Relaxed structures from a DFT study of an N vacancy near the interface of pseudomorphic Al0.25Ga0.75N on GaN(0001)

They can include metastable forms and reference structures, such as a clean host or a free molecule. Learned potentials proposed many of the starting structures, and made any amorphous part.

A reaction's end (Al20Ga140HN159, charge +2), relaxed in HSE06:
320
Lattice="12.7344 0 0 0 11.0283 0 0 0 25.7721" pbc="T T T"
N 0.001 1.839 0.724
N 3.184 1.837 0.683
N 6.367 1.839 0.726
N 9.551 1.836 0.677
N 1.591 4.592 0.724
N 4.777 4.592 0.726
N 7.957 4.593 0.722
N 11.145 4.593 0.719
N 0.001 7.351 0.676
N 3.184 7.354 0.725
N 6.367 7.351 0.678
N 9.551 7.353 0.717
N 1.594 10.108 0.725
N 4.774 10.108 0.726
N 7.961 10.107 0.723
N 11.141 10.107 0.72
Ga 1.597 0.921 1.343
Ga 4.771 0.921 1.344
Ga 7.964 0.921 1.341
Ga 11.138 0.92 1.339
Ga 3.183 3.669 1.343
Ga 9.551 3.67 1.337
Ga 1.586 6.435 1.339
Ga 4.781 6.435 1.34
Ga 7.955 6.435 1.337
Ga 11.147 6.435 1.336
Ga 0 9.184 1.339
Ga 6.367 9.184 1.341
Ga 9.551 9.188 1.349
Ga -0.001 3.675 1.353
Ga 6.368 3.675 1.356
Ga 3.184 9.19 1.356
N 1.593 0.921 3.307
N 4.77 0.921 3.31
N 7.957 0.921 3.303
N 11.139 0.92 3.3
N 3.182 3.672 3.308
N 6.365 3.675 3.315
N 9.549 3.674 3.296
N 12.733 3.676 3.311
N 1.588 6.433 3.3
N 4.776 6.433 3.302
N 7.956 6.435 3.297
N 11.142 6.435 3.295
N 3.182 9.193 3.314
N 6.364 9.19 3.304
N 9.548 9.19 3.304
N 12.733 9.189 3.3
Ga 3.181 1.838 3.938
Ga 6.365 1.836 3.932
Ga 9.549 1.84 3.926
Ga 12.731 1.837 3.927
Ga 1.59 4.596 3.927
Ga 4.772 4.596 3.929
Ga 7.96 4.598 3.923
Ga 11.138 4.598 3.922
Ga 3.181 7.35 3.922
Ga 6.367 7.352 3.927
Ga 9.549 7.352 3.924
Ga 12.73 7.352 3.925
Ga 1.587 10.11 3.928
Ga 4.775 10.111 3.932
Ga 7.958 10.109 3.924
Ga 11.139 10.109 3.923
N 3.18 1.839 5.917
N 6.359 1.836 5.907
N 9.546 1.841 5.887
N 12.73 1.837 5.896
N 1.59 4.596 5.896
N 4.769 4.597 5.899
N 7.958 4.598 5.886
N 11.136 4.598 5.884
N 3.18 7.353 5.884
N 6.366 7.354 5.889
N 9.547 7.353 5.887
N 12.728 7.353 5.886
N 1.585 10.113 5.898
N 4.773 10.116 5.907
N 7.957 10.11 5.888
N 11.136 10.11 5.884
Ga 1.581 0.918 6.515
Ga 4.771 0.921 6.525
Ga 7.962 0.916 6.508
Ga 11.132 0.916 6.506
Ga 3.178 3.684 6.516
Ga 6.37 3.684 6.504
Ga 9.547 3.679 6.512
Ga 12.723 3.681 6.504
Ga 1.585 6.44 6.505
Ga 4.773 6.441 6.507
Ga 7.959 6.435 6.512
Ga 11.136 6.434 6.511
Ga 3.177 9.186 6.504
Ga 6.372 9.189 6.508
Ga 9.548 9.189 6.513
Ga 12.722 9.188 6.506
N 1.582 0.921 8.511
N 4.762 0.926 8.549
N 7.959 0.917 8.475
N 11.128 0.915 8.468
N 3.177 3.683 8.511
N 6.372 3.686 8.473
N 9.545 3.677 8.476
N 12.72 3.682 8.468
N 1.583 6.445 8.468
N 4.773 6.444 8.47
N 7.957 6.436 8.476
N 11.134 6.435 8.474
N 3.176 9.183 8.473
N 6.37 9.19 8.475
N 9.545 9.192 8.48
N 12.719 9.19 8.468
Ga 9.548 1.843 9.101
Ga 3.153 1.854 9.067
Ga 6.398 1.86 9.073
Ga 12.698 1.85 9.081
Ga 1.56 4.616 9.081
Ga 4.791 4.616 9.082
Ga 7.967 4.606 9.106
Ga 11.129 4.603 9.105
Ga 3.176 7.343 9.103
Ga 6.371 7.351 9.101
Ga 9.548 7.354 9.108
Ga 12.72 7.354 9.099
Ga 1.576 10.084 9.082
Ga 4.772 10.07 9.072
Ga 7.96 10.11 9.107
Ga 11.134 10.111 9.105
N 12.689 1.851 11.039
N 1.557 4.624 11.038
N 4.802 4.628 11.041
N 1.574 10.068 11.041
N 9.538 1.845 11.062
N 6.386 1.853 11.069
N 7.961 4.601 11.069
N 11.13 4.598 11.068
N 3.18 7.345 11.069
N 6.372 7.359 11.063
N 9.547 7.353 11.07
N 12.718 7.351 11.059
N 4.774 10.081 11.069
N 7.953 10.116 11.072
N 11.138 10.116 11.07
N 3.164 1.848 11.306
Ga 4.822 0.891 11.404
Ga 1.446 0.838 11.623
Ga 3.18 3.84 11.622
Ga 7.979 0.914 11.713
Ga 11.11 0.92 11.71
Ga 6.376 3.701 11.698
Ga 9.547 3.678 11.711
Ga 12.715 3.685 11.691
Ga 7.962 6.437 11.709
Ga 11.133 6.432 11.71
Ga 1.568 6.456 11.707
Ga 4.788 6.461 11.711
Ga 3.164 9.173 11.697
Ga 6.39 9.176 11.712
Ga 9.549 9.188 11.699
Ga 12.705 9.168 11.711
Al 3.105 1.882 13.388
N 1.567 0.909 13.599
N 0.002 3.672 13.637
N 3.178 3.701 13.598
N 6.367 3.682 13.643
N 3.178 9.184 13.641
N 9.55 9.192 13.648
N 7.991 0.934 13.673
N 11.112 0.937 13.67
N 9.55 3.64 13.672
N 1.557 6.447 13.668
N 4.807 6.448 13.672
N 11.173 6.45 13.671
N 7.931 6.453 13.67
N 0.003 9.154 13.671
N 6.371 9.153 13.672
N 4.707 0.957 13.836
Al 9.562 1.841 14.285
Ga 12.728 1.844 14.291
Ga 6.446 1.884 14.316
Ga 1.579 4.594 14.291
Ga 4.777 4.592 14.294
Ga 7.969 4.606 14.297
Ga 11.144 4.596 14.293
Ga 3.176 7.337 14.294
Al 6.373 7.34 14.285
Ga 9.555 7.354 14.296
Al 12.732 7.351 14.282
Ga 4.774 10.017 14.315
Ga 1.592 10.105 14.293
Ga 7.97 10.103 14.305
Ga 11.142 10.107 14.294
H 4.36 1.157 14.794
N 9.559 1.833 16.175
N 0.046 1.865 16.239
N 1.591 4.54 16.239
N 4.789 4.539 16.241
N 7.926 4.572 16.246
N 11.186 4.571 16.244
N 0.018 7.349 16.173
N 6.36 7.347 16.174
N 3.188 7.386 16.244
N 9.556 7.383 16.246
N 1.649 10.123 16.24
N 11.123 10.088 16.245
N 6.347 1.865 16.258
N 4.739 10.112 16.257
N 7.991 10.088 16.252
Ga 1.655 0.946 16.883
Ga 4.747 0.935 16.947
Ga 7.976 0.914 16.874
Ga 11.154 0.915 16.862
Ga 3.19 3.603 16.884
Al 0.012 3.668 16.855
Al 6.369 3.674 16.867
Ga 9.558 3.667 16.862
Ga 1.597 6.423 16.862
Ga 4.777 6.424 16.863
Ga 7.956 6.435 16.863
Ga 11.158 6.435 16.859
Ga 0.012 9.186 16.86
Al 3.186 9.187 16.866
Ga 6.375 9.178 16.874
Al 9.56 9.185 16.857
N 0.008 3.671 18.739
N 6.371 3.671 18.747
N 3.19 9.184 18.746
N 9.557 9.188 18.742
N 1.637 0.935 18.825
N 7.997 0.934 18.816
N 11.121 0.935 18.807
N 3.19 3.627 18.825
N 9.556 3.636 18.809
N 1.567 6.442 18.807
N 4.811 6.442 18.808
N 7.931 6.448 18.81
N 11.181 6.449 18.808
N 6.371 9.148 18.816
N 0.011 9.151 18.806
N 4.753 0.93 18.859
Ga 0.003 1.846 19.43
Ga 6.387 1.849 19.447
Al 9.561 1.836 19.422
Ga 1.585 4.587 19.431
Ga 4.791 4.587 19.435
Ga 7.96 4.589 19.427
Ga 11.155 4.589 19.423
Al 0.006 7.348 19.418
Al 6.373 7.344 19.424
Ga 3.188 7.351 19.428
Ga 9.557 7.357 19.423
Ga 1.605 10.096 19.434
Ga 4.774 10.085 19.447
Ga 7.974 10.1 19.431
Ga 11.143 10.101 19.424
Al 3.187 1.835 19.451
N 3.188 1.835 21.325
N 9.556 1.834 21.306
N 0.006 7.349 21.303
N 6.37 7.348 21.307
N 0.006 1.872 21.378
N 6.374 1.873 21.388
N 1.564 4.572 21.378
N 4.812 4.573 21.381
N 7.931 4.573 21.376
N 11.18 4.573 21.373
N 3.188 7.385 21.377
N 9.555 7.386 21.374
N 1.629 10.087 21.38
N 4.747 10.084 21.389
N 7.995 10.087 21.379
N 11.116 10.087 21.374
Ga 1.602 0.919 21.994
Ga 4.774 0.919 21.996
Ga 7.975 0.919 21.991
Ga 11.139 0.92 21.986
Al 0.003 3.673 21.988
Ga 3.187 3.666 21.995
Al 6.373 3.675 21.993
Ga 9.556 3.664 21.985
Ga 1.587 6.435 21.987
Ga 4.787 6.435 21.99
Ga 7.956 6.434 21.985
Ga 11.155 6.434 21.982
Ga 0.003 9.177 21.986
Al 3.186 9.184 21.994
Ga 6.374 9.175 21.992
Al 9.556 9.186 21.985
N 1.628 0.936 23.944
N 4.744 0.936 23.945
N 7.996 0.936 23.942
N 11.111 0.937 23.938
N 3.186 3.635 23.945
N 9.553 3.634 23.937
N 0.003 3.673 23.877
N 6.369 3.674 23.881
N 1.56 6.45 23.939
N 4.811 6.45 23.941
N 7.927 6.45 23.937
N 11.18 6.45 23.935
N 0.003 9.148 23.938
N 6.37 9.148 23.942
N 3.185 9.187 23.881
N 9.553 9.188 23.875
Ga 0.002 1.841 24.543
Ga 6.37 1.841 24.545
Ga 1.589 4.59 24.544
Ga 4.782 4.591 24.546
Ga 7.957 4.591 24.541
Ga 11.149 4.591 24.539
Al 0.002 7.35 24.549
Ga 3.185 7.354 24.544
Ga 9.553 7.355 24.537
Ga 1.597 10.104 24.545
Ga 4.773 10.104 24.545
Ga 7.967 10.104 24.542
Ga 11.14 10.104 24.54
Al 3.186 1.836 24.555
Al 9.554 1.836 24.55
Al 6.37 7.35 24.552
